Relaxed structures from a DFT study of the ligand transfer F* + Al(CH3)3 → CH3* + AlF(CH3)2, which hands CH3 to a top Y atom (originally bonded to 3 O and 3 F) on fluorinated bixbyite Y2O3(111), with 3.1 F per nm²

They can include metastable forms and reference structures, such as a clean host or a free molecule. Learned potentials proposed many of the starting structures, and made any amorphous part.

A slab (AlC3F12H9O66Y48), relaxed in r2SCAN+rVV10 with the first 43 atoms held:
139
Lattice="14.9658 0 0 -7.4829 12.9608 0 0 0 27.5" pbc="T T F"
F 4.047 0.017 6.001
F 12.923 3.493 6
F 5.474 9.456 6.006
F 0.049 6.609 6.212
F -1.782 9.61 6.212
F 1.732 9.696 6.212
O 3.622 6.319 6.573
O -3.82 6.661 6.574
O 0.197 12.935 6.573
O 10.936 0.109 6.799
O 9.258 3.16 6.781
O 2.113 3.43 6.799
O 5.593 3.358 6.781
O 7.597 6.435 6.781
O 9.4 9.412 6.8
Y -1.973 5.538 7.064
Y 3.67 8.479 7.064
Y -1.698 11.896 7.064
Y 3.773 2.04 7.223
Y 7.346 2.067 7.154
Y 11.31 2.242 7.223
Y 9.499 5.325 7.154
Y 5.602 5.561 7.154
Y 7.366 8.671 7.223
Y 0 8.637 7.348
Y 1.765 5.469 7.401
Y -3.626 8.694 7.401
Y 1.86 11.75 7.401
Y 0.272 2.369 7.498
Y -5.563 11.536 7.499
Y 5.291 12.004 7.497
O 1.866 0.789 7.745
O 13.347 1.215 7.743
O 7.237 10.947 7.746
O 5.519 0.789 8.097
O 11.52 4.381 8.097
O -0.263 4.499 8.07
O 5.409 7.783 8.095
O 3.713 10.479 8.072
O -3.451 10.934 8.072
O -1.658 7.551 8.281
O 1.77 7.746 8.28
O -0.112 10.617 8.281
O 7.593 2.309 9.304
O 5.71 5.229 9.297
O 9.169 5.399 9.303
O 11.036 1.944 9.468
O 3.65 2.424 9.454
O 7.761 8.582 9.46
O 2.038 5.147 9.612
O -4.037 8.617 9.617
O 2.001 12.15 9.626
O 0.251 2.146 9.713
O -5.751 11.668 9.717
O 5.493 12.101 9.719
Y 2.116 0.933 10.087
Y 13.102 1.366 10.08
Y 7.231 10.657 10.096
Y 5.629 1.338 10.183
Y 10.992 4.207 10.19
Y 5.828 7.407 10.187
Y 0.008 4.328 10.297
Y -3.74 10.791 10.297
Y 3.727 10.788 10.308
Y 7.486 4.313 10.351
Y 3.975 4.423 10.448
Y 9.146 1.22 10.484
Y 1.878 7.276 10.505
Y 9.332 7.303 10.457
Y -2.112 7.697 10.51
Y 0.249 10.948 10.522
O -0.241 6.491 10.882
O 1.967 9.499 10.886
O -1.734 9.926 10.89
O 4.021 0.011 10.98
O 12.945 3.482 10.987
O 5.48 9.461 10.99
O 7.201 0.077 11.179
O 11.312 6.212 11.173
O 3.936 6.675 11.158
O 5.789 3.223 11.369
O 9.284 3.384 11.388
O 7.385 6.326 11.375
O 13.206 0.879 12.31
O 1.643 1.098 12.317
O 7.61 10.982 12.325
O 0.278 4.151 12.521
O 3.445 4.246 12.535
O 9.447 7.842 12.547
O -4.039 10.641 12.515
O 3.749 11.117 12.534
O 9.544 0.808 12.602
O 1.643 7.412 12.815
O -1.847 7.836 12.84
O 0.243 10.703 12.852
Y -0.239 6.272 13.117
Y 2.169 9.57 13.147
Y -1.934 10.047 13.111
Y -1.741 3.183 13.192
Y 5.62 9.851 13.197
Y -3.896 12.901 13.18
Y -7.47 12.955 13.253
Y 3.654 6.386 13.393
Y -3.76 6.603 13.405
Y 0.041 12.955 13.4
Y 11.39 0.179 13.492
Y 9.369 3.068 13.538
Y 5.448 3.318 13.519
Y 7.627 6.569 13.526
Y 1.963 3.094 13.551
Y 9.178 9.706 13.551
O -2.089 5.212 13.807
O 4.039 8.519 13.781
O -1.967 12.18 13.754
O 7.355 2.214 13.875
O 9.391 5.276 13.889
O 5.703 5.48 13.88
O 3.799 1.96 14.048
O 11.377 2.32 14.033
O 7.283 8.675 14.052
F -0.053 2.032 14.387
F 5.758 11.907 14.389
F -5.702 11.987 14.395
F 1.984 5.168 14.587
F -3.979 8.665 14.584
F 2.197 11.99 14.707
H 0.439 9.147 15.115
H 2.101 8.713 15.623
C 1.239 9.36 15.843
H -0.902 12.161 15.907
Al 1.605 11.293 16.283
H 7.651 0.506 16.419
C -0.025 12.39 16.526
H 0.852 8.955 16.786
H 4.029 11.058 17.137
C 3.119 11.548 17.504
H -0.379 12.276 17.557
H 3.364 12.606 17.645
H 2.936 11.141 18.503

A slab (CF11H3O66Y48), relaxed in r2SCAN+rVV10 with the first 43 atoms held:
129
Lattice="14.9658 0 0 -7.4829 12.9608 0 0 0 27.5" pbc="T T F"
F 4.047 0.017 6.001
F 12.923 3.493 6
F 5.474 9.456 6.006
F 0.049 6.609 6.212
F -1.782 9.61 6.212
F 1.732 9.696 6.212
O 3.622 6.319 6.573
O -3.82 6.661 6.574
O 0.197 12.935 6.573
O 10.936 0.109 6.799
O 9.258 3.16 6.781
O 2.113 3.43 6.799
O 5.593 3.358 6.781
O 7.597 6.435 6.781
O 9.4 9.412 6.8
Y -1.973 5.538 7.064
Y 3.67 8.479 7.064
Y -1.698 11.896 7.064
Y 3.773 2.04 7.223
Y 7.346 2.067 7.154
Y 11.31 2.242 7.223
Y 9.499 5.325 7.154
Y 5.602 5.561 7.154
Y 7.366 8.671 7.223
Y 0 8.637 7.348
Y 1.765 5.469 7.401
Y -3.626 8.694 7.401
Y 1.86 11.75 7.401
Y 0.272 2.369 7.498
Y -5.563 11.536 7.499
Y 5.291 12.004 7.497
O 1.866 0.789 7.745
O 13.347 1.215 7.743
O 7.237 10.947 7.746
O 5.519 0.789 8.097
O 11.52 4.381 8.097
O -0.263 4.499 8.07
O 5.409 7.783 8.095
O 3.713 10.479 8.072
O -3.451 10.934 8.072
O -1.658 7.551 8.281
O 1.77 7.746 8.28
O -0.112 10.617 8.281
O 7.583 2.315 9.3
O 5.7 5.233 9.3
O 9.166 5.404 9.3
O 11.038 1.945 9.461
O 3.652 2.425 9.46
O 7.759 8.583 9.46
O 2.038 5.151 9.616
O -4.04 8.617 9.617
O 2 12.145 9.618
O 0.25 2.142 9.718
O -5.751 11.67 9.717
O 5.5 12.1 9.717
Y 2.118 0.933 10.094
Y 13.097 1.362 10.097
Y 7.235 10.658 10.096
Y 5.635 1.335 10.188
Y 10.99 4.206 10.188
Y 5.825 7.41 10.188
Y 0.004 4.321 10.297
Y 7.483 4.317 10.347
Y -3.741 10.795 10.297
Y 3.735 10.799 10.298
Y 9.146 1.223 10.46
Y 3.973 4.424 10.457
Y 1.874 7.28 10.51
Y 9.33 7.303 10.457
Y -2.114 7.695 10.51
Y 0.236 10.939 10.512
O -0.238 6.487 10.881
O 1.979 9.507 10.883
O -1.749 9.92 10.886
O 4.029 0.012 10.987
O 12.939 3.479 10.992
O 5.484 9.463 10.996
O 7.208 0.056 11.174
O 11.311 6.21 11.172
O 3.93 6.686 11.172
O 5.79 3.224 11.375
O 9.276 3.398 11.376
O 7.382 6.33 11.374
O 13.189 0.877 12.329
O 1.652 1.091 12.327
O 7.625 10.984 12.333
O 0.274 4.135 12.516
O 3.444 4.256 12.548
O 9.451 7.841 12.55
O -4.048 10.665 12.519
O 3.761 11.124 12.517
O 9.555 0.85 12.552
O 1.628 7.444 12.84
O -1.846 7.823 12.836
O 0.214 10.641 12.842
Y -0.238 6.254 13.111
Y 2.18 9.625 13.115
Y -1.955 10.034 13.118
Y -1.757 3.158 13.2
Y 5.621 9.854 13.202
Y -3.868 12.903 13.197
Y -7.472 12.956 13.255
Y 3.646 6.404 13.402
Y -3.755 6.594 13.4
Y 0.11 12.91 13.404
Y 11.311 0.15 13.547
Y 1.961 3.089 13.547
Y 9.363 3.063 13.526
Y 5.458 3.315 13.526
Y 7.627 6.569 13.525
Y 9.178 9.711 13.54
O -2.089 5.201 13.81
O 4.019 8.546 13.812
O -1.934 12.163 13.815
O 7.361 2.187 13.888
O 9.388 5.276 13.889
O 5.699 5.486 13.888
O 3.806 1.968 14.06
O 11.359 2.309 14.058
O 7.281 8.674 14.054
F -0.054 2.037 14.397
F 5.744 11.892 14.397
F 1.944 5.185 14.577
F -3.937 8.696 14.561
F 2.016 12.036 14.572
C -5.706 12.013 15.014
H -4.822 11.492 15.428
H -6.552 11.485 15.496
H 1.798 0.008 15.563
